gas-phase abstraction reaction of ReF$_{6}$ with CH$_{3}$ to give ReF$_{5}$ and CH$_{3}$F; ωB97X-D3(BJ); Hirshfeld atomic charge of rhenium in product 1: 0.89 e; length of the new carbon–fluorine bond in the second reaction product: 1.39 angstrom; Mayer bond order between the newly bonded C and F atoms in the second product: 0.86; Hirshfeld partial charge q(C) in the second product: -0.01 e